## BeCu₂SnTe₄ [I4̄, No. 82]
r2SCAN results
calculated energy band gap: 0.25 eV

## scandium disilicide [I4/mmm, No. 139]
LDA results
calculated energy band gap: 0.00 eV

## Ca₂CrSbO₆ [C2/m, No. 12], spins up-up-down
HSE06 results
calculated energy band gap: 3.64 eV

## LiAgCrO4 [I-4], +1.2% uniaxial strain along [001]
revTPSS results
calculated energy band gap: 1.49 eV

## Ti4MnCu3 [P4/mmm]
HSE06 results
calculated energy band gap: 0.00 eV

## YGe₂ [I4/mmm, No. 139]
optPBE-vdW results
calculated energy band gap: 0.00 eV
experiment: YGe2 (Cc (tetragonal), I41/amd): band gap 0 eV (a metal, no gap)

## Bi₂Ge₂O₇ [Fd3̄m, No. 227]
LDA results
calculated energy band gap: 2.21 eV

## SrAu₂GeS₂Se₂ [P1, No. 1]
WC results
remark: doubtful: the cells may differ in a second way, such as a distortion that only some of them made, so their differences needn't come from the stated change
calculated energy band gap: 1.65 eV